Simulation summary

## orthorhombic MgHfTiAg (Cmm2, #35)
MACE-MPA-0 (machine-learned potential) results
GH: 40.41 GPa
Young's modulus E in the Hill approximation: 104.2 GPa
C11: 148.9 GPa
C12: 28.03 GPa
C13: 70.43 GPa
C33: 103.4 GPa

## double perovskite In2MnNiO6(010) surface, 10.6 Å thick layer
HSEsol results
electron affinity: 4.65 eV

## monoclinic La4RhIn(001) surface (C2/c, #15), 11.2 Å thick layer
DFT-PBEsol results
theoretical electronic band gap: 0.00 eV

## tetragonal Hf4Se(100) surface (I-42d, #122), 12.4 Å thick layer
optB88-vdW results
remark: doubtful: it includes the strain energy of another functional's geometry
surface energy per unit area: 1.69 J/m2

## monoclinic Ag2CdSnSe4 (Pm, #6), In_Cd, 1 in every 4 substituted
PET-OMAD-S (machine-learned potential) results
substitution energy: -0.43 eV

## triclinic InGa3PAs3(010) surface (P1, #1), 6.0 Å thick layer
PET-OMat-S (machine-learned potential) results
surface energy per unit area: 0.55 J/m2

## KFeAs (P4/nmm), (100) surface, 7.7 Å film
PBEsol+DMFT results
highest long-lived on-site d-electron moment in the paramagnetic (PM) phase: 1.836 μB
maximum equal-time d-shell moment: 2.303 μB

## La4BiAs2 (P21/m)
BEEF-vdW results
density of states N(E) averaged over approximately EF ± 0.4 eV: 0.869 states/eV per atom